Computed values

reactant adduct in the vapor-phase ligand-exchange step HfHCl3 + AlH3 → HfH2Cl2 + AlH2Cl, singlet by ωB97X-D3(BJ) -> H-Al Mayer bond order (additional bond between the two reactants) 0.59, total Hirshfeld charge on the first reactant's atoms -0.13 e